V2AlC in P6_3/mmc, substitutional Re on the Al site (Re_{Al}) | r²SCAN | atomic magnetic moment of rhenium 0 μ_B | defect relaxation volume 0.0 Å^3 | minimum Re-V distance 2.71 Å | minimum Re-Al distance 2.83 Å